Simulation summary

According to r²SCAN+rVV10 with HSE06 band edges, monolayer phosphorene on TaN(110) (remark: the sheet didn't stay whole; this method failed a lab check: a barrier's change between two contacts, against spectra) has an electron barrier of 0.598 eV and a hole barrier of 0.919 eV.

According to r2SCAN, Tc3Os on amorphous Al2O3 (remark: a learned potential made the glass) has a work function of the parted electrode of 4.247 eV and a unrelaxed work of separation of 2.107 J/m².

According to r²SCAN+rVV10, PuBr3-type DyCl₃(021) on pyrochlore La₂Zr₂O₇(110) has a work of separation of 0.82 J/m², a shortest distance across of 2.15 Å and an interface dipole of 2.25 eV.

According to r²SCAN+rVV10, monoclinic La₂Si₂O₇(011) on orthorhombic BaTiO₃(010) has a work of separation of 0.99 J/m², a shortest distance across of 2.24 Å and an interface dipole of -0.58 eV.

According to r2SCAN, crystalline Hf3Al on amorphous Al2O3 (remark: a learned potential made the glass) has a work function of the parted electrode of 3.974 eV and a unrelaxed work of separation of 3.491 J/m².

At the r²SCAN+rVV10 level, tetragonal AlInP₂(100) [zincblende (110)] on tetragonal CdSnP₂(110) shows a work of separation of 1.90 J/m², a shortest distance across of 2.35 Å and an interface dipole of 0.09 eV.

According to r2SCAN, P_Si substitutional impurity at the TiN(111)∥Si(111) interface (1.95×10¹⁴ cm⁻²) (remark: the reference site may not be converged; an idealized interface; this method failed its lab check) has a segregation energy (from the interior of Si) of -0.94 eV.

According to HSE06 + spin-orbit coupling, the InₓGa₁₋ₓAs (x = 0.375)/InₓGa₁₋ₓAs (x = 0.875) heterojunction, strained to InP (001) has an electron barrier from the first layer into the second of -0.167 eV, a hole barrier from the first layer into the second of -0.065 eV, a calculated first layer's gap of 0.602 eV and a calculated second layer's gap of 0.369 eV.